ZrIn3 (space group I4/mmm) by PBEsol -> θD^el 304.7 K
PdAu5Ag4 (space group Cmmm) by PBEsol -> θD^el 199.0 K
In3PAsSb (space group Pm) by PET-MAD-S 1.6+D3(BJ) (machine-learned potential) -> θD^el 230.0 K
NbRuMo4 (space group Cmmm) by HSE06 -> θD^el 455.9 K
In4GaAs5 (space group I-4) by r2SCAN -> θD^el 264.7 K
Al5GaP5As (space group Pmm2) by GFN1-xTB (tight binding) -> θD^el 428.3 K
Zr3NbCN3 (space group Amm2) by r2SCAN -> θD^el 690.9 K
V2RhPd (space group P4/mmm) by PBEsol -> θD^el 471.9 K
NbCu2 (space group I4/mmm), on the lattice of MoCu2 by SG4 -> θD^el 393.1 K
MgPtPd2 (space group P4/mmm) by PBEsol -> θD^el 304.6 K
AgKMnTe2 (space group I-4m2) by SevenNet-l3i5 (machine-learned potential) -> θD^el 113.7 K
ordered In0.5Al0.5Te (space group R-3m) by PBEsol -> θD^el 191.9 K
In5Ga2N7 (space group R3m) by r2SCAN -> θD^el 418.6 K
YCuGeS3 (space group P21/m), constrained to the YCuSnS3 lattice by PBEsol -> θD^el 251.4 K
Y2Sn3Si2 (space group C2/m) by HSE06 -> θD^el 224.9 K
Cs3NbO4 (space group I-42m) by r2SCAN -> θD^el 132.2 K